Computed values

formula  space group  system  functional  remark  result
alpha-quartz SiO₂  -  Sc on the Si site (Sc(Si)), N↑ − N↓ equivalent to 2 μB at q = +1 and 1 μB at q = 0, higher-lying local minimum at q = +1  DD-r2SCAN  the same atoms are lower as another defect; from an extrapolated curve; such barriers missed their lab check, and real ones can be far lower  hole capture barrier Eb (classical, CCD, initial charge state q = 0) 0.07 eV
hexagonal GeO₂  -  interstitial Ta atom (Taᵢ)  HSE06  a lower state may be missing; spin-orbit coupling matters here, and is left out; less sure for a partly filled d or f shell; an unsure finite-size correction; a charge may not be stable; the host's gap may be too narrow; the guest may have taken a host atom's site; this method missed its lab check  (5+/4+) level relative to the valence band maximum 1.07 eV; (5+/4+) level's depth below the conduction band minimum 4.78 eV
planar-constrained hexagonal h-Al₀.₈₃Sc₀.₁₇N with 2.08% of the cations replaced by Y  -  stress-free, Al₃₉Sc₈YN₄₈ SQS supercell, one configuration  r2SCAN+rVV10  -  effective coordination number of nitrogen 4.6; mean N bond length 1.985 angstrom
cluster of 6 Au atoms on Ru(0001)  -  lowest-energy 3D or upright configuration  r2SCAN+rVV10  -  closest Au···Au contact within the cluster 2.67 angstrom; d_min(Ru_surf) 2.65 angstrom; Bader net charge on the supported cluster (positive = electron-deficient) -1.15 e; Hirshfeld-partitioned net spin moment on the supported cluster 0.0 μ_B; cluster–support adhesion energy, E_adh (gas-phase cluster fixed in the adsorbed geometry as reference, positive for binding) 11.79 eV
monoclinic HfO₂  P2₁/c, no. 14  N on the O site complexed with Ba on the Hf site (N(O)–Ba(Hf)), charge +2, at a 3-fold site of O, C1 symmetry, local vibrational mode: the 2nd highest of 2, an asymmetric O-N-O stretch  RPBE at r2SCAN's lattice  its lab check passed, but had no case like this  ν_harm 834 cm-1
a single Co adatom on Cu(100) with Si in a quarter of its top layer  -  -  RPBE  the same calculation in r2SCAN+rVV10 missed its lab check on metal adatoms; the adatom is metastable, as it's lower once it enters or rearranges the surface; the added element's arrangement is assumed  adatom binding energy relative to the free atom (negative = bound) -2.919 eV
low-density a-InGaZnO₄ (ρ = 4.75 g/cm³)  -  O atom (of a hydroxyl; neighbours Zn at 2.05 Å (which has 5 O), In at 2.21 Å (5 O), In at 2.37 Å (6 O); H at 0.981 Å; 0.98 Å from the defect) at interstitial H (charge +1; as a hydroxyl; nearest metals In at 2.6 Å, In at 2.6 Å, Zn at 2.8 Å, In at 2.8 Å and Zn at 3.0 Å)  r2SCAN  not checked against measurements; a learned potential made the glass; without the cell's charged background, about 0.2 eV higher per unit of positive charge; with the core hole its sign may differ  initial-state O 1s core-level binding energy shift relative to the O average in the defect-free film 0.74 eV; initial-state contribution to the O 1s binding energy shift, referenced to the same atom with no defect present 1.00 eV
RuAl  Pm-3m  in tension along [211], other stresses relaxed  r2SCAN  not checked against measurements; run without spin, though a magnetic state lies lower at the highest stress; in r2SCAN an instability sets in before the peak  engineering tensile strain at peak stress 20 %
gas-phase dissociative ionization e⁻ + AlMe2Cl → AlMeCl + CH3⁺ + 2 e⁻  -  -  PBE0-D3(BJ)//ωB97X-D3(BJ)  not checked against measurements  thermodynamic energy threshold E_thr at 0 K 13.38 eV
amorphous Ga-Zn oxide (Ga:Zn = 2:1)  -  Ga atom (bonded to 4 O at 1.83 to 1.89 Å), defect-free, quenched sample 2  r2SCAN  such values missed their lab check; a learned potential made the glass  C_Q (e²qQ/h) of ⁷¹Ga -13.8 MHz; EFG asymmetry parameter η 0.38
reaction SiF₂(SH)(g) + e⁻ → SiF(SH)⁻(g) + F(g)  -  -  B2GP-PLYP-D3(BJ)//ωB97X-D3(BJ)  not checked against measurements  thermodynamic energy threshold E_thr at 0 K 4.06 eV
CH₃CH₂C* → CH₃CHC* + H* on N/Ti-terminated TiN(100)  -  -  r2SCAN+rVV10//rev-vdW-DF2  the same calculation in rev-vdW-DF2 missed its lab check  activation barrier relative to the adsorbed reactant 0.98 eV